Calculations on I migration by the interstitial mechanism in TiAlN2 in I41/amd (at rest I takes a site of N and pushes that atom out, in the fastest direction, within the (001) plane, under 1 bar of I2, as if the solution stayed dilute and no compound formed) with r2SCAN+rVV10 + harmonic transition-state theory on rescaled r2SCAN geometries and vibrations (remark: not checked against measurements; the small cell strains the interstitial, raising its energy; the small cell strains the saddle, raising its energy; one saddle of the network is mostly a move of host atoms, with an assumed prefactor; a lower path may have been missed; reaching this path from the most stable site may cost more) yield a base-10 logarithm of the permeability in atoms per meter per second at 100 °C of -234.0, a base-10 logarithm of the permeability in atoms per meter per second at 400 °C of -122.4 and a base-10 logarithm of the permeability in atoms per meter per second at 800 °C of -70.5.
Calculations on outdiffusion of oxygen at the IrSi(011) surface with Si termination (b < a < c setting, least strongly bound O of an adlayer of 10.2 nm⁻² (8/cell), others kept on the surface, most stable subsurface site (≤ 2.15 Å deep) → most stable surface site) with r2SCAN+rVV10 + harmonic transition-state theory on rescaled rev-vdW-DF2 geometries and vibrations (remark: not checked against measurements; the layer reconstructs the surface, and other reconstructions may be lower; a whole plane shifted sideways, so it may depend on the slab's size; the highest saddle may be that of a move along the surface; the saddle leads to a state with a displaced host atom) yield a log10 of the rate coefficient in 1/s at 200 °C of -5.7, a log10 of the rate coefficient in 1/s at 300 °C of -2.4 and a log10 of the rate coefficient in 1/s at 400 °C of -0.1.
Calculations on tetragonal P42/nmc Hf₀.₅Zr₀.₅O₂ with C occupying 3.12% of anion sites and compensating V_O on 3.12% of O sites (fully relaxed Hf₁₆Zr₁₆C₂O₆₀ supercell, one special quasi-random structure) with DFT-PBEsol (remark: the same calculation in r2SCAN+rVV10 missed its lab check) yield a ΔE relative to the polar Pca2_1 phase of 3.7 meV per formula unit.
Calculations on C_ad on the (100) face of Mo (C at 1.3 at./nm², strongest binding site) with rev-vdW-DF2 yield a maximum host-atom displacement of 0.37 angstrom and a lattice distortion energy of the host of 0.42 eV.
Calculations on a C atom (in C4H12N2Sn; bonded to 3 H and N; one of 4 alike) of the adsorbed product of the step O-H* + O-Sn(NMe2)3* → (O)2Sn(NMe2)2* + HNMe2 (earlier: Sn(NMe2)4 binds at O-H and loses NMe2 as HNMe2) on OH-covered β-Ga₂O₃(010) (terminal hydroxyl density 5.8 nm⁻², bridging hydroxyl density 5.8 nm⁻²) (adsorbed at an areal density of 0.73/nm²) with HSE06 ΔSCF on r2SCAN+rVV10 geometries (remark: its lab check passed, but had no case like this; the product may have lower forms) yield a binding energy Eb of the carbon 1s level with respect to the vacuum level of the surface without adsorbates (calibrated to one measured line) of 290.02 eV.
With PBEsol on r2SCAN geometries, we obtain for antimony diffusion via vacancies in ruthenium aluminide (RuAl) in Pm3̄m (replacing aluminum, with an aluminum-site vacancy as its partner) (remark: the same calculation in r2SCAN missed its lab check; a structure wasn't relaxed in its final electronic state; the vacancy wasn't relaxed in its final electronic state) an activation energy for diffusion with a frozen-in vacancy concentration of 3.15 eV.
Calculations on the band of the antisymmetric Hf-O stretch of O bonded to three Hf (mixed with the symmetric Hf-O stretch of OH bonded to two Hf; the 3rd highest in wavenumber of 3 such; one mode per cell) at the reacting site after the step O-H* + HfCl4 → O-HfCl3* + HCl on OH-terminated monoclinic HfO₂(001) (7.6 bridging OH nm⁻²) (simulation cell of 1.1 nm²) with r2SCAN+rVV10 (remark: the product may have lower forms; less sure, as it couples to atoms that were held) yield a proportion of the band due to the named motion of 34 %.
Calculations on an In atom (bonded to 5 O; 2.74 Å from the defect) at interstitial H (charge +1; as a hydroxyl; nearest metals In at 2.4 Å, Zn at 2.4 Å, In at 2.7 Å, Zn at 2.7 Å and In at 2.7 Å) in non-crystalline In-Zn oxide of metal composition In:Zn = 1:1 with DFT-r2SCAN (remark: such values missed their lab check, which had only other elements; a learned potential made the glass) yield an indium-115 quadrupolar coupling C_Q of 201 MHz and an asymmetry ηQ of the quadrupole coupling tensor of 0.51.
Calculations on an O atom (bonded to 3 In; 2.91 Å from the defect) at interstitial H (charge +1; as a hydroxyl; nearest metals In at 2.6 Å, In at 2.7 Å, In at 2.7 Å, In at 2.9 Å and In at 2.9 Å) in glassy In₂O₃ with DFT-r2SCAN (remark: not checked against measurements; a learned potential made the glass; without the cell's charged background, about 0.2 eV higher per unit of positive charge; with the core hole its sign may differ) yield an initial-state oxygen 1s core-electron binding energy minus its mean value in the film without defects of -0.17 eV and a defect-induced initial-state shift in the O 1s binding energy of the same atom of 0.10 eV.
With r2SCAN+rVV10, we obtain for a freestanding (011)-oriented monoclinic Hf₀.₅Zr₀.₅O₂ (P21/c) thin film with a thickness of 8 cation layers (alternating Hf and Zr planes, 3 HCl adsorbed per 38 Å² cell on each surface) (remark: not checked against measurements; some molecules are loosely bound and turn easily; sensitive to the arrangement of H; the k-mesh can miss a band edge) an EEA from the bulk CB edge on the high-vacuum-level side of the film of 4.50 eV and a bulk-referenced electron affinity (lower-vacuum-level side) of 3.72 eV.
With DFT-PBEsol, we obtain for a single Mo adatom on a coherently strained Pd bilayer on a substrate of W(110) (remark: not checked against measurements; a lower site may have been missed; the adatom is metastable, as it's lower once it enters or rearranges the surface; it may sink or react before it hops; the added element's arrangement is assumed) an adatom–surface atom exchange barrier, Eex of 0.127 eV.
With r2SCAN ΔSCF on r2SCAN+rVV10 geometries, we obtain for a C atom (bonded to H, O and 2 C; one of 4 alike) of intact adsorbed Zr(OiPr)4 on α-cristobalite SiO₂(101) with 4.9 Q³ silanols/nm² (adsorbed at an areal density of 0.61/nm²) (remark: its lab check passed, but had no case like this; at best metastable, as a reacted form is lower) a binding energy Eb of the carbon 1s level with respect to the vacuum level of the surface without adsorbates (calibrated to one measured line) of 291.36 eV.